Within PBEsol, Mn<sub>2</sub>RhAuSb<sub>2</sub> (P-4m2) is found to have a magnetic moment of 1.3 μB per atom. V<sub>11</sub>Mo (Immm) ([010] axis strained uniaxially by +0.75%) was studied in r²SCAN, where its longest distance from V to its first shell of neighbours equals 3.040 Å and its mean transverse strain equals -0.249 %. La<sub>2</sub>NiPtO<sub>6</sub> (C2/m) (moments aligned in the same direction) was studied in PBEsol, where its lattice constant a equals 9.635 Å, its lattice constant b equals 5.445 Å, its lattice constant c equals 5.657 Å, its density equals 8.613 g/cm³ and its mean distance to the nearest neighbour equals 2.081 Å. Within rev-vdW-DF2, C<sub>7</sub>H<sub>5</sub>Br<sub>2</sub>NO<sub>2</sub> (P-1) (at 3 GPa) is found to have a computed smallest direct gap of 2.780 eV. Within PBEsol, Y<sub>3</sub>MoSe<sub>6</sub> (R-3) is found to have a formation energy of -1.4 eV per atom. Within LDA+U, NiSeTe (P2<sub>1</sub>3) (at 7.5 GPa) is found to have a volume of 17 Å³ per atom. NaCrTe2 (R-3m) was studied in PET-OMat-S (machine-learned potential) (remark: doubtful: the cell is unstable against strain in DFT), where its elastic constant C11 equals 46.80 GPa, its elastic constant C12 equals 13.50 GPa, its elastic constant C13 equals 18.39 GPa, its elastic constant C33 equals 93.66 GPa and its elastic constant C44 equals -8.97 GPa. Ag<sub>2</sub>ZnGeSSe<sub>3</sub> (Cm) was studied in PET-OMAD-S+D3(BJ) (machine-learned potential), where its formation energy equals -0.2 eV per atom. antifluorite Li<sub>2</sub>S was studied in GW (G₀W₀@PBE), where its computed band gap equals 5.1 eV. Cu<sub>6</sub>AlGe (P4/mmm) was studied in r²SCAN, where its formation energy equals -0.1 eV per atom. ordered Hf<sub>0.25</sub>Zr<sub>0.75</sub>S<sub>0.75</sub>Se<sub>1.25</sub> (Cm) (at 2 GPa) was studied in r2SCAN+D3(BJ), where its lattice constant a equals 24.36 Å, its lattice constant b equals 3.701 Å, its lattice constant c equals 6.391 Å, its density equals 5.629 g/cm³, its mean distance to the nearest neighbour equals 2.590 Å and its shortest distance from Zr to its first shell of neighbours equals 2.545 Å. C26H16Te2 (P2/c) was studied in r2SCAN+D4, where its formation energy equals 0.0 eV per atom. Na<sub>2</sub>BaIrO<sub>4</sub> (I-4m2) was studied in optPBE-vdW, where its computed band gap equals 0.2 eV. PtCu<sub>5</sub>Al<sub>4</sub> (P3m1) (-2.4% (0001) biaxial strain) was studied in BLYP, where its density of states within about 0.2 eV of the Fermi level equals 0.293 states/eV per atom. Within mBJ, Ca2Ga2O5 (Ima2) (+2.4% uniaxial strain along [010]) is found to have a computed band gap of 4.3 eV. Within r2SCAN+D3(BJ), PtN<sub>2</sub>O<sub>2</sub> (R-3m) ([1-100] axis strained uniaxially by +1.2%) is found to have a median energy of the optical transitions of 5.311 eV, an energy relative to the unstrained cell of 1.074 meV/atom and a uniaxial stress, positive in tension of 2.343 GPa. Within r²SCAN, V<sub>3</sub>Si (I-42m) is found to have a density of states within about 0.4 eV of the Fermi level of 0.826 states/eV per atom. Hf3V2C3N2 (I4/mmm) was studied in HSE06, where its formation energy equals -1.1 eV per atom. AuNbS<sub>3</sub> (P2<sub>1</sub>/m) was studied in HSE06+D3(BJ), where its computed smallest direct gap equals 0.772 eV. Within GAM, NiN<sub>4</sub>H<sub>6</sub>O<sub>4</sub> (C2/m) (remark: doubtful) is found to have a hole mass (harmonic mean over directions) of 6.766 m_e. Within r2SCAN+rVV10, TiSnS2Te2 (P-3m1) is found to have a formation energy of -0.7 eV per atom. Within PET-MAD-S 1.6+D3(BJ) (machine-learned potential), urea phase IV (CH<sub>4</sub>N<sub>2</sub>O) (at 1 GPa) is found to have a lowest optical phonon at the zone centre (negative if imaginary) of 59.16 cm⁻¹. LaCuO3 (R-3c) (+0.5% biaxial strain in the (0001) plane) was studied in r²SCAN, where its strain normal to the (0001) plane equals -0.420 %. RuCuAl4 (P4/mmm) (+2.25% biaxial strain in the (001) plane) was studied in LDA, where its density of states within about 0.2 eV of the Fermi level equals 0.436 states/eV per atom and its mean in-plane stress, positive in tension equals 3.776 GPa.